First-principles data

Q: What does rev-vdW-DF2 give for HCOOH adsorbed on Ru(10-15) precovered with 1.8 (EtCp) per nm² (1.69 nm² cell) (remark: this method missed its lab check on clean surfaces; an adsorbed state may be short-lived; the clean surface's cell may differ in width)?
A: The adsorption energy penalty vs. the clean surface (positive = weaker binding) is -0.01 eV.

Q: What does optB88-vdW//rev-vdW-DF2 give for NO* on Ir(111) with C5H5 preadsorbed at 1.9 nm⁻² (periodic surface cell of 1.61 square nanometres) (remark: the same calculation in rev-vdW-DF2 missed its lab check on clean surfaces; the layer has a lower arrangement that the search missed; the clean surface's cell may differ in width)?
A: The adsorption energy penalty vs. the clean surface (positive = weaker binding) is -0.07 eV.